{"compound": "Bi4 Cd1 Si2 Zn1", "space_group": "I4̄", "method": "PBE+D3(BJ)", "remark": "doubtful: it includes the strain energy of another functional's geometry", "alloy formation enthalpy from the I4̄2d parent compounds CdSiBi₂ and ZnSiBi₂ [meV/atom]": 5.611}